Computed values

Within r²SCAN, CoMgPr4 (F-43m) is found to have a quadrupole coupling size (Co) of 39.9 MHz and a highest NQR line (Co) of 8.55 MHz. CoLa2BaO5 (Immm) was studied in r2SCAN+U, where its quadrupole coupling size (La) equals 54.1 MHz, its highest NQR line (La) equals 11.2 MHz, its field gradient Vzz (Co) equals 10.6 ×10²¹ V/m², its field gradient's asymmetry (Co) equals 0.57, its quadrupole coupling size (Co) equals 108 MHz and its highest NQR line (Co) equals 22.3 MHz. Within r²SCAN, Ca2Ag4Zn3Ga (P-4m2) is found to have a quadrupole coupling size (Ga) of 18.8 MHz and a highest NQR line (Ga) of 9.42 MHz. Within r²SCAN, Ba3ScRhO6 (R-3c) is found to have a quadrupole coupling size (O) of 4.64 MHz and a highest NQR line (O) of 1.39 MHz. Nb2Pt9Zn (P4/mmm) was studied in r²SCAN, where its quadrupole coupling size (Zn) equals 3.40 MHz and its highest NQR line (Zn) equals 1.02 MHz. AlGdBa2Se5 (P-1) was studied in r2SCAN+rVV10, where its quadrupole coupling size (Al) equals 4.53 MHz and its highest NQR line (Al) equals 1.21 MHz. Within r²SCAN, VTa2B2 (P4/mbm) is found to have a quadrupole coupling size (V) of 0.397 MHz, a highest NQR line (V) of 0.085 MHz, a field gradient Vzz (B) of 0.13 ×10²¹ V/m², a field gradient's asymmetry (B) of 0.33, a quadrupole coupling size (B) of 0.127 MHz and a highest NQR line (B) of 0.065 MHz. Within r2SCAN+rVV10, KHf2Te4 (C2/m) is found to have a quadrupole coupling size (Hf) of 815 MHz and a highest NQR line (Hf) of 174 MHz. K3CrAs2O8 (P-3m1) was studied in r2SCAN+U, where its quadrupole coupling size (As) equals 69.3 MHz and its highest NQR line (As) equals 34.7 MHz. Within r²SCAN, Pt9Mn2Sb (P4/mmm) is found to have a quadrupole coupling size (Sb) of 67.2 MHz and a highest NQR line (Sb) of 20.2 MHz. La3Sb2S (Immm) was studied in r2SCAN+rVV10, where its quadrupole coupling size (S) equals 1.89 MHz and its highest NQR line (S) equals 0.993 MHz. Ag2PdSc (Pmmn) was studied in r²SCAN, where its quadrupole coupling size (Pd) equals 233 MHz, its highest NQR line (Pd) equals 67.3 MHz, its field gradient Vzz (Ag) equals -0.47 ×10²¹ V/m² and its field gradient's asymmetry (Ag) equals 0.00.